Calculated properties

Formula	Case	Method	Remark	Result
pair of neutral Nb and Te atoms in vacuum	lowest electronic state obtained, classical binary collision, repulsive part of the potential only, energy in the centre-of-mass frame	scalar-relativistic MP2	not checked against measurements	cross section for momentum transfer at an energy of 100 eV 5.56 Å²; cross section for momentum transfer at an energy of 300 eV 3.47 Å²; cross section for momentum transfer at an energy of 1000 eV 1.90 Å²; cross section for momentum transfer at an energy of 3000 eV 1.03 Å²
pair of neutral As and In atoms in vacuum	lowest electronic state obtained, classical binary collision, repulsive part of the potential only, energy in the centre-of-mass frame	scalar-relativistic r2SCAN	not checked against measurements	cross section for momentum transfer at an energy of 100 eV 4.53 Å²; cross section for momentum transfer at an energy of 300 eV 2.94 Å²; cross section for momentum transfer at an energy of 1000 eV 1.65 Å²; cross section for momentum transfer at an energy of 3000 eV 0.863 Å²
pair of neutral H and Bi atoms in vacuum	lowest electronic state obtained, classical binary collision, repulsive part of the potential only, energy in the centre-of-mass frame	scalar-relativistic CCSD(T)	not checked against measurements	cross section for momentum transfer at an energy of 100 eV 1.33 Å²; cross section for momentum transfer at an energy of 300 eV 0.647 Å²; cross section for momentum transfer at an energy of 1000 eV 0.250 Å²; cross section for momentum transfer at an energy of 3000 eV 0.0907 Å²
pair of neutral Al and Os atoms in vacuum	lowest electronic state obtained, classical binary collision, repulsive part of the potential only, energy in the centre-of-mass frame	scalar-relativistic MP2	not checked against measurements	cross section for momentum transfer at an energy of 100 eV 3.85 Å²
pair of neutral Mg and Ge atoms in vacuum	lowest electronic state obtained, classical binary collision, repulsive part of the potential only, energy in the centre-of-mass frame	scalar-relativistic Hartree-Fock	not checked against measurements	cross section for momentum transfer at an energy of 100 eV 3.05 Å²; cross section for momentum transfer at an energy of 300 eV 1.77 Å²; cross section for momentum transfer at an energy of 1000 eV 0.866 Å²; cross section for momentum transfer at an energy of 3000 eV 0.395 Å²
pair of neutral P and Cd atoms in vacuum	lowest electronic state obtained, classical binary collision, repulsive part of the potential only, energy in the centre-of-mass frame	scalar-relativistic MP2	not checked against measurements; less sure, as one determinant describes the pair poorly	cross section for momentum transfer at an energy of 1000 eV 1.23 Å²; cross section for momentum transfer at an energy of 3000 eV 0.592 Å²
pair of neutral Be and Xe atoms in vacuum	lowest electronic state obtained, classical binary collision, repulsive part of the potential only, energy in the centre-of-mass frame	scalar-relativistic r2SCAN	not checked against measurements	cross section for momentum transfer at an energy of 100 eV 2.91 Å²; cross section for momentum transfer at an energy of 300 eV 1.48 Å²; cross section for momentum transfer at an energy of 1000 eV 0.640 Å²; cross section for momentum transfer at an energy of 3000 eV 0.259 Å²
pair of neutral V and Sr atoms in vacuum	lowest electronic state obtained, classical binary collision, repulsive part of the potential only, energy in the centre-of-mass frame	scalar-relativistic r2SCAN	not checked against measurements	cross section for momentum transfer at an energy of 100 eV 4.02 Å²; cross section for momentum transfer at an energy of 300 eV 2.46 Å²; cross section for momentum transfer at an energy of 1000 eV 1.30 Å²; cross section for momentum transfer at an energy of 3000 eV 0.638 Å²
pair of neutral Ca and Mn atoms in vacuum	lowest electronic state obtained, classical binary collision, repulsive part of the potential only, energy in the centre-of-mass frame	scalar-relativistic PBE0	not checked against measurements	cross section for momentum transfer at an energy of 100 eV 3.04 Å²; cross section for momentum transfer at an energy of 300 eV 1.81 Å²; cross section for momentum transfer at an energy of 1000 eV 0.970 Å²; cross section for momentum transfer at an energy of 3000 eV 0.464 Å²
an isolated pair of neutral F and Ru atoms	lowest electronic state found, classical scattering by the repulsive part of the potential, by centre-of-mass energy	scalar-relativistic ωB97M-V	not checked against measurements	cross section for momentum transfer at an energy of 100 eV 2.71 Å²; cross section for momentum transfer at an energy of 300 eV 1.64 Å²; cross section for momentum transfer at an energy of 1000 eV 0.860 Å²; cross section for momentum transfer at an energy of 3000 eV 0.399 Å²
pair of neutral Cd and Sn atoms in vacuum	lowest electronic state obtained, classical binary collision, repulsive part of the potential only, energy in the centre-of-mass frame	scalar-relativistic MP2	not checked against measurements	cross section for momentum transfer at an energy of 100 eV 5.42 Å²; cross section for momentum transfer at an energy of 300 eV 3.57 Å²
pair of neutral Zn and Mo atoms in vacuum	lowest electronic state obtained, classical binary collision, repulsive part of the potential only, energy in the centre-of-mass frame	scalar-relativistic LDA	not checked against measurements	cross section for momentum transfer at an energy of 100 eV 4.08 Å²; cross section for momentum transfer at an energy of 300 eV 2.53 Å²; cross section for momentum transfer at an energy of 1000 eV 1.40 Å²; cross section for momentum transfer at an energy of 3000 eV 0.761 Å²
pair of neutral Pt and Hg atoms in vacuum	lowest electronic state obtained, classical binary collision, repulsive part of the potential only, energy in the centre-of-mass frame	scalar-relativistic ωB97M-V	not checked against measurements	cross section for momentum transfer at an energy of 100 eV 5.98 Å²; cross section for momentum transfer at an energy of 300 eV 3.97 Å²; cross section for momentum transfer at an energy of 1000 eV 2.34 Å²; cross section for momentum transfer at an energy of 3000 eV 1.36 Å²
pair of neutral Al and Rb atoms in vacuum	lowest electronic state obtained, classical binary collision, repulsive part of the potential only, energy in the centre-of-mass frame	scalar-relativistic Hartree-Fock	not checked against measurements	cross section for momentum transfer at an energy of 100 eV 3.99 Å²; cross section for momentum transfer at an energy of 300 eV 2.14 Å²; cross section for momentum transfer at an energy of 1000 eV 1.02 Å²; cross section for momentum transfer at an energy of 3000 eV 0.467 Å²
an isolated pair of neutral Si and Sn atoms	lowest electronic state found, classical scattering by the repulsive part of the potential, by centre-of-mass energy	scalar-relativistic r2SCAN	not checked against measurements; the basis may hold a barely bound electron too tightly	cross section for momentum transfer at an energy of 3000 eV 0.584 Å²
pair of neutral Kr and In atoms in vacuum	lowest electronic state obtained, classical binary collision, repulsive part of the potential only, energy in the centre-of-mass frame	scalar-relativistic LDA	not checked against measurements	cross section for momentum transfer at an energy of 100 eV 5.03 Å²; cross section for momentum transfer at an energy of 300 eV 3.13 Å²; cross section for momentum transfer at an energy of 1000 eV 1.76 Å²; cross section for momentum transfer at an energy of 3000 eV 0.916 Å²
pair of neutral Nb and I atoms in vacuum	lowest electronic state obtained, classical binary collision, repulsive part of the potential only, energy in the centre-of-mass frame	scalar-relativistic ωB97M-V	not checked against measurements	cross section for momentum transfer at an energy of 100 eV 5.73 Å²; cross section for momentum transfer at an energy of 300 eV 3.56 Å²; cross section for momentum transfer at an energy of 1000 eV 1.92 Å²; cross section for momentum transfer at an energy of 3000 eV 1.04 Å²
pair of neutral Br and Ba atoms in vacuum	lowest electronic state obtained, classical binary collision, repulsive part of the potential only, energy in the centre-of-mass frame	scalar-relativistic ωB97M-V	not checked against measurements	cross section for momentum transfer at an energy of 100 eV 5.74 Å²; cross section for momentum transfer at an energy of 300 eV 3.46 Å²; cross section for momentum transfer at an energy of 1000 eV 1.84 Å²; cross section for momentum transfer at an energy of 3000 eV 0.962 Å²
an isolated pair of neutral Zn and Pd atoms	lowest electronic state found, classical scattering by the repulsive part of the potential, by centre-of-mass energy	scalar-relativistic ωB97M-V	not checked against measurements	cross section for momentum transfer at an energy of 100 eV 4.28 Å²; cross section for momentum transfer at an energy of 300 eV 2.69 Å²; cross section for momentum transfer at an energy of 1000 eV 1.46 Å²; cross section for momentum transfer at an energy of 3000 eV 0.793 Å²
pair of neutral Be and N atoms in vacuum	lowest electronic state obtained, classical binary collision, repulsive part of the potential only, energy in the centre-of-mass frame	scalar-relativistic Hartree-Fock	not checked against measurements	cross section for momentum transfer at an energy of 100 eV 1.01 Å²; cross section for momentum transfer at an energy of 300 eV 0.422 Å²; cross section for momentum transfer at an energy of 1000 eV 0.146 Å²; cross section for momentum transfer at an energy of 3000 eV 0.0432 Å²
pair of neutral Tc and Ag atoms in vacuum	lowest electronic state obtained, classical binary collision, repulsive part of the potential only, energy in the centre-of-mass frame	scalar-relativistic LDA	not checked against measurements	cross section for momentum transfer at an energy of 100 eV 4.77 Å²; cross section for momentum transfer at an energy of 300 eV 3.10 Å²; cross section for momentum transfer at an energy of 1000 eV 1.81 Å²; cross section for momentum transfer at an energy of 3000 eV 0.991 Å²
an isolated pair of neutral He and Xe atoms	lowest electronic state found, classical scattering by the repulsive part of the potential, by centre-of-mass energy	scalar-relativistic Hartree-Fock	the same calculation in r2SCAN missed its lab check on noble gases' repulsion below 80 eV	cross section for momentum transfer at an energy of 100 eV 2.08 Å²; cross section for momentum transfer at an energy of 300 eV 1.01 Å²; cross section for momentum transfer at an energy of 1000 eV 0.390 Å²; cross section for momentum transfer at an energy of 3000 eV 0.144 Å²